First-principles data

According to LC-ωPBE-D3(BJ)/SMD//B3LYP-D4, the aqueous reaction in which H2O2 oxidizes the germanium cluster model GeH(GeH3)(OH)-H at its Ge–H bond (3 extra explicit H2O, [etchant] = 1 M, one-step oxidation, not the lowest path found) (remark: this method missed its lab check; ωB97M-V's barriers for Ge and SiGe are far above those from measured etch rates) has an activation free energy at 25 °C (largest rise from the reactants or any earlier minimum) of 183.9 kJ mol⁻¹.
At the ωB97M-V/SMD//B3LYP-D4 level, the aqueous oxidation of the Ge-Ge bond of Ge(OH)3-GeH3 (a cluster model of germanium) by H2O2 with HCl (3 further explicit waters, etchant at 1 mol/L, its parts already together, multistep oxidation) (remark: this method missed its lab check; a lower path may exist; ωB97M-V's barriers for Ge and SiGe are far above those from measured etch rates) shows an activation free energy at 25 °C (largest rise from the reactants or any earlier minimum) of 110.4 kJ mol⁻¹ and a log10(k_Eyring/s⁻¹) per bond at 25 °C with 1 mol/L pre-associated etchant of -6.6.
According to DLPNO-CCSD(T)/CBS//B3LYP-D4 plus ωB97M-V/SMD solvation, the breaking of the Si–O bond of Si(CH3)2–O by the OH⁻ ion in aqueous solution, in the Si(CH3)2O(SiH2O) ring representing a low-k organosilicate (direct mechanism with no adduct intermediate, 3 additional explicit waters, etchant concentration 1 mol/L) (remark: this method missed its lab check) has an activation free energy at 25 °C (largest rise from the reactants or any earlier minimum) of 39.8 kJ mol⁻¹ and a per-bond log10 TST rate (rate in s⁻¹) for 1 M etchant at T = 25 °C of 5.8.
At the r²SCAN-D4/SMD//B3LYP-D4 level, the breaking of the Ge-H bond by aqueous NH2O⁻ in germanium modeled as the cluster GeH2(GeH3)-H (3 additional explicit water molecules, 1 M etchant, associative mechanism) (remark: this method missed its lab check; ωB97M-V's barriers for Ge and SiGe are far above those from measured etch rates) shows an activation free energy at 25 °C (largest rise from the reactants or any earlier minimum) of 121.1 kJ mol⁻¹ and a per-bond log10 TST rate (rate in s⁻¹) for 1 M etchant at T = 25 °C of -8.4.
According to r²SCAN-D4/SMD//B3LYP-D4, the aqueous cleavage of the Ti-O bond of TiF3-OSi(OH)3 (a cluster model of a silicate of Ti) by F⁻ (3 further explicit waters, etchant at 1 mol/L, a path on which the metal first binds the new group) (remark: this method missed its lab check; the metal has fewer neighbors than in many solids, so may react far more easily than its film; the metal may hold too few waters; ωB97M-V's barriers on metals are below measured ones; forms with a further bridge, which can be much lower, were left out) has an activation free energy at 25 °C (largest rise from the reactants or any earlier minimum) of 36.2 kJ mol⁻¹ and a per-bond log10 TST rate (rate in s⁻¹) for 1 M etchant at T = 25 °C of 6.4.
According to ωB97M-V/SMD//B3LYP-D4, the cleavage of the Si–O bond by aqueous H2F3⁻ in the Si(OSiH3)2(OH)-OH cluster model of SiO2 (3 additional explicit water molecules, 1 M etchant, associative mechanism) (remark: this method missed its lab check) has an activation free energy at 25 °C (largest rise from the reactants or any earlier minimum) of 46.3 kJ mol⁻¹, a per-bond log10 TST rate (rate in s⁻¹) for 1 M etchant at T = 25 °C of 4.7 and a base-10 logarithm of the second-order rate constant per bond in L/(mol·s) from the Eyring equation at 25 °C and infinite dilution of 4.7.
According to PBE0-D3(BJ)/SMD//B3LYP-D4, the aqueous cleavage of the Si-C bond of Si(CH3)(OH)2-CH3 (a cluster model of a low-k organosilicate) by water (3 further explicit waters, in pure water, an alternative to the lowest path found, direct path with no adduct) (remark: this method missed its lab check) has an activation free energy at 25 °C (largest rise from the reactants or any earlier minimum) of 209.5 kJ mol⁻¹.
At the PBE0-D3(BJ)/SMD//B3LYP-D4 level, the Ge–Ge bond-breaking reaction between water and GeH(OH)2-GeH3 (a cluster representing germanium) under aqueous conditions with NH3 as the assisting species (3 additional explicit water molecules, 1 M etchant, associative mechanism) (remark: this method missed its lab check; ωB97M-V's barriers for Ge and SiGe are far above those from measured etch rates) shows an activation free energy at 25 °C (largest rise from the reactants or any earlier minimum) of 98.8 kJ mol⁻¹ and a per-bond log10 TST rate (rate in s⁻¹) for 1 M etchant at T = 25 °C of -4.5.
At the PBE0-D3(BJ)/SMD//B3LYP-D4 level, the cleavage of the Si–O bond by aqueous F⁻ in the Si(OSiH3)F2-OSiH3 cluster model of SiO2 (2 additional explicit water molecules, 1 M etchant, associative mechanism) (remark: this method missed its lab check) shows an activation free energy at 25 °C (largest rise from the reactants or any earlier minimum) of 61.2 kJ mol⁻¹ and a per-bond log10 TST rate (rate in s⁻¹) for 1 M etchant at T = 25 °C of 2.1.
At the PBE0-D3(BJ)/SMD//B3LYP-D4 level, the wet chemical oxidation of the Si-Si bond in silicon (cluster model Si(SiH3)(OH)2-SiH3) by aqueous HO2⁻ (stepwise oxidative pathway, 1 M etchant, 6 added explicit waters) (remark: this method missed its lab check) shows an activation free energy at 25 °C (largest rise from the reactants or any earlier minimum) of 43.5 kJ mol⁻¹ and a per-bond log10 TST rate (rate in s⁻¹) for 1 M etchant at T = 25 °C of 5.2.
At the PBE0-D3(BJ)/SMD//B3LYP-D4 level, H3O⁺-assisted hydrolysis of Si(OSiH3)F2–OSiH3 (a cluster mimicking SiO2) at the Si–O bond in water (2 additional explicit water molecules, 1 M etchant, associative mechanism) (remark: this method missed its lab check; a lower path may exist; probably too high, as the hydronium must stay beside the bond) shows an activation free energy at 25 °C (largest rise from the reactants or any earlier minimum) of 88.2 kJ mol⁻¹ and a per-bond log10 TST rate (rate in s⁻¹) for 1 M etchant at T = 25 °C of -2.7.
According to ωB97M-V/SMD//B3LYP-D4, the aqueous-phase oxidation of GeH2(OH)-SGeH3 (a model cluster for GeS2) with H2O2 at the Ge-S bond (3 further explicit waters, etchant at 1 mol/L, a second alternative to the lowest path found, multistep oxidation) (remark: this method missed its lab check; rough, as a constrained structure stands in for a saddle; probably too high, as this functional overestimates saddles with a long O-O bond) has an activation free energy at 25 °C (largest rise from the reactants or any earlier minimum) of 161.7 kJ mol⁻¹.
According to r²SCAN-D4/SMD//B3LYP-D4, the aqueous cleavage of the Si-Si bond of SiH(OSiH3)2-SiH3 (a cluster model of silicon's native oxide) by HF2⁻ with NH4⁺ (associative reaction path, 1 M etchant as a preformed complex, 3 added explicit waters) (remark: this method missed its lab check; B3LYP-D4 and ωB97M-V disagree, so the saddle may be misplaced) has an activation free energy at 25 °C (largest rise from the reactants or any earlier minimum) of 71.6 kJ mol⁻¹ and a log10(k_Eyring/s⁻¹) per bond at 25 °C with 1 mol/L pre-associated etchant of 0.3.
According to LC-ωPBE-D3(BJ)/SMD//B3LYP-D4, HF/H3O⁺ cleavage of the Si-O bond in Si(CH2NH2)(OH)2-OSiH3, a cluster model of a low-k film or silane monolayer, in aqueous solution (associative reaction path, 1 M etchant as a preformed complex, 3 added explicit waters) (remark: this method missed its lab check) has an activation free energy at 25 °C (largest rise from the reactants or any earlier minimum) of 25.6 kJ mol⁻¹ and a log10(k_Eyring/s⁻¹) per bond at 25 °C with 1 mol/L pre-associated etchant of 8.3.
According to r²SCAN-D4/SMD//B3LYP-D4, the aqueous cleavage of the Si-Si bond of Si(OH)2-Si on an edge of a ten-atom cage cut from silicon and capped with H, as on a (100) face (a cluster model of silicon) by water (helped by NH3) (3 further explicit waters, etchant at 1 mol/L, associative path) (remark: this method missed its lab check) has an activation free energy at 25 °C (largest rise from the reactants or any earlier minimum) of 40.8 kJ mol⁻¹ and a per-bond log10 TST rate (rate in s⁻¹) for 1 M etchant at T = 25 °C of 5.7.
At the LC-ωPBE-D3(BJ)/SMD//B3LYP-D4 level, the cleavage of the Mo–O bond by aqueous F⁻ in the MoO2(OH)-OMoO2OH cluster model of MoO3 (plus 4 explicit H2O, etchant conc. 1 M, route beginning with attachment of the incoming group to the metal) (remark: this method missed its lab check; the metal has fewer neighbors than in many solids, so may react far more easily than its film; the metal may hold too few waters; ωB97M-V's barriers on metals are below measured ones; forms with a further bridge, which can be much lower, were left out) shows an activation free energy at 25 °C (largest rise from the reactants or any earlier minimum) of 40.0 kJ mol⁻¹ and a per-bond log10 TST rate (rate in s⁻¹) for 1 M etchant at T = 25 °C of 5.8.